Simulation summary

hexagonal cadmium telluride, -1% [0001] uniaxial strain / PBE+D3(BJ) / strain energy 0.544 meV atom⁻¹ / σ_uniaxial (tensile > 0) -0.496 GPa
TaNbCo6 [P4/mmm], +1.6% biaxial strain in the (001) plane, other dimensions held / MACE-MPA-0 (machine-learned potential) / strain energy 9.899 meV atom⁻¹ / mean in-plane stress (negative in compression) 7.839 GPa
rock-salt AgCl [Fm-3m], -1.5% uniaxial strain along [001] / GFN1-xTB (tight binding) / strain energy 1.269 meV atom⁻¹ / σ_uniaxial (tensile > 0) -1.260 GPa
Li2ZrTeO6 [R3], biaxially strained by +1.6% in the (0001) plane, cell otherwise fixed / DFT (PBE) / strain energy 4.222 meV atom⁻¹ / mean in-plane stress (negative in compression) 4.166 GPa
rhombohedral antimony, biaxially strained by +1% in the (0001) plane, cell otherwise fixed / DFT (PBEsol) / strain energy 2.317 meV atom⁻¹ / mean in-plane stress (negative in compression) 1.257 GPa
indium monosulfide, freestanding sheet, uniaxially strained by +4.5% along a shortest lattice vector / DFT (PBEsol) / strain energy 10.38 meV atom⁻¹ / 2D uniaxial stress σ (positive in tension) 2.264 N/m
ordered W0.25Mo0.75Te2 [Pmm2], biaxially strained by +1.6% in the (010) plane, cell otherwise fixed / rev-vdW-DF2 (remark: doubtful) / strain energy 5.941 meV atom⁻¹
CsKTeCl6 [F-43m], +1% [110] uniaxial strain / PET-MAD-S 1.6 (machine-learned potential) / strain energy 0.153 meV atom⁻¹ / σ_uniaxial (tensile > 0) 0.169 GPa
Al2Ga2P3As [Pm], +0.8% [100] uniaxial strain / PET-OMAD-S (machine-learned potential) / strain energy 0.594 meV atom⁻¹ / σ_uniaxial (tensile > 0) 1.136 GPa
SnGe2SiO8 [C2/m], biaxially strained by +3% in the (001) plane / MACE-MPA-0 (machine-learned potential) / strain energy 20.21 meV atom⁻¹ / mean in-plane stress (negative in compression) 10.59 GPa
α-copper indium diselenide, +1.5% [100]/[001] shear strain / DFT (PBEsol) / strain energy 0.533 meV atom⁻¹
Ga3Al3P2As4 [P3m1], +1.12% [1-100]/[0001] shear strain / PET-OMat-S (machine-learned potential) / strain energy 0.275 meV atom⁻¹ / shearing stress (τ) 0.369 GPa
SnSi4 [R-3m], -2.4% biaxial strain in the (10-10) plane / GFN1-xTB (tight binding) / strain energy 12.52 meV atom⁻¹ / mean in-plane stress (negative in compression) -3.524 GPa
Ba2SrTi3O9 [Cmmm], biaxially strained by -2% in the (001) plane / r2SCAN meta-GGA / strain energy 12.47 meV atom⁻¹ / mean in-plane stress (negative in compression) -7.998 GPa
calcium sulphate [F-43m], -0.5% [001] uniaxial strain / DFT (PBEsol) / strain energy 0.028 meV atom⁻¹ / σ_uniaxial (tensile > 0) -0.039 GPa
In4AlP2Sb3 [Imm2], biaxially strained by -0.5% in the (001) plane / MACE-MPA-0 (machine-learned potential) / strain energy 0.273 meV atom⁻¹ / mean in-plane stress (negative in compression) -0.286 GPa
Ga6SbAs5 [P3m1], biaxially strained by +1.5% in the (11-20) plane / GFN1-xTB (tight binding) / strain energy 3.582 meV atom⁻¹ / mean in-plane stress (negative in compression) 1.582 GPa
WReO6 [P4/mmm], biaxially strained by +1.5% in the (110) plane / PET-MAD-S 1.6 (machine-learned potential) / strain energy 7.822 meV atom⁻¹ / mean in-plane stress (negative in compression) 6.105 GPa
PtNi3Si4 [R3], biaxially strained by -1.5% in the (0001) plane / PET-OMAD-S (machine-learned potential) / strain energy 2.560 meV atom⁻¹ / mean in-plane stress (negative in compression) -2.437 GPa
GeSi3 [Pm], -1.5% biaxial strain in the (001) plane / Tersoff (force field) / strain energy 6.125 meV atom⁻¹ / mean in-plane stress (negative in compression) -3.230 GPa
ordered Mg0.625Cd0.375S [P-4], +0.5% [100] uniaxial strain / SevenNet-0 (machine-learned potential) / strain energy 0.060 meV atom⁻¹ / σ_uniaxial (tensile > 0) 0.158 GPa
NbTi5C2N2 [C2], biaxially strained by +2% in the (001) plane / PET-OMat-S (machine-learned potential) / strain energy 11.60 meV atom⁻¹ / mean in-plane stress (negative in compression) 7.665 GPa
graphite (carbon) [P6_3/mmc], biaxially strained by +3% in the (0001) plane / GFN1-xTB (tight binding) / strain energy 66.01 meV atom⁻¹ / mean in-plane stress (negative in compression) 38.65 GPa
GaBP2 [R3m], biaxially strained by -0.8% in the (0001) plane / PET-OMat-S (machine-learned potential) / strain energy 1.428 meV atom⁻¹ / mean in-plane stress (negative in compression) -1.778 GPa